Computed values

MnSb2Se4 (space group P-1, No. 2), neutral V_Mn (site 2 of 2), 28-atom host supercell / optB86b-vdW (remark: not the ground state) / density of states within about 0.4 eV of the Fermi level 0.253 states/eV per atom / net spin moment of the cell 13.01 μB / largest spin moment on one atom 4.027 μB
Ta2W3Mo (space group Cmm2), (010) surface, 9.1 Å film / PET-OMat-S (machine-learned potential) / surface energy 2.8 J/m2
CaMgF4 (space group Cmmm), (010) surface, 3.6 Å film / HSE06@PBE / computed smallest direct gap 6.072 eV
GeSb2Te4, neutral Ge vacancy in a sheet, 28-atom cell, from the pure elements / DFT (PBEsol) / defect formation energy 1.5 eV
KLaZr2O6 (space group I-42m, No. 121) / DFT (PBEsol) / volume 14 Å³/atom
PdNiSi2 (space group P21/m), (001) surface, 17.8 Å film / r2SCAN meta-GGA / surface energy 1.8 J/m2
RbNiCl3 (space group P63/mmc), Cr substituting for Ni, 1 in 6 / DFT (PBEsol) (remark: doubtful) / largest spin moment on one atom 2.759 μB
RbSn2AsBr2 (space group P-6m2, No. 187), Te_Br, 1-in-8 replacement / DFT (PBE) (remark: doubtful) / net spin moment of the cell 0.420 μB / largest spin moment on one atom 0.028 μB
Ti2Ta2NbVC6 (space group Amm2, No. 38), neutral v_C (site 3 of 6), 24-atom host supercell / r2SCAN meta-GGA / mean outward shift of the defect site's first shell of neighbours 0.074 Å / largest shift of a host atom 0.091 Å
GeSeS (space group I212121) / DFT (PBEsol) / density 4.044 g/cm³ / mean distance to the nearest neighbour 2.282 Å / lattice constant a 5.586 Å / lattice constant b 5.796 Å / lattice constant c 9.318 Å / mean distance from Se to its 2 nearest neighbours 2.367 Å; vs lab value: GeSeS (α): density = 4 g/cm³
SnGeO4 (space group Pmn21, No. 31), (100) surface, 4.6 Å slab / DFT (PBE) (remark: doubtful: it includes the strain energy of another functional's geometry) / surface energy 1.6 J/m2
NaTaO3 (space group Cmcm, No. 63), (100) surface, 7.2 Å slab / DFT (PBE) / electron affinity 3.5 eV
InP3 (space group R-3m, No. 166), As_P, dopant: As, 16.7% / DFT (PBE) (remark: doubtful) / density of states within about 0.4 eV of the Fermi level 0.155 states/eV per atom
NiAs-type MgTe, (10-10) surface, 18.1 Å slab / DFT (PBEsol) / ionization energy 5.7 eV
KBa3Ru2O9 (space group P63/mmc, No. 194), neutral V_O (6-fold site), 30-atom host supercell / DFT (PBE) (remark: doubtful: the moment doesn't fit the electron count, so bands are partly filled on this k-mesh) / net spin moment of the cell 8.665 μB / largest spin moment on one atom 1.178 μB
NbO (space group Pm-3m), Ta substituting for Nb, 1 in 12 / DFT (PBE) / density of states within about 0.4 eV of the Fermi level 0.397 states/eV per atom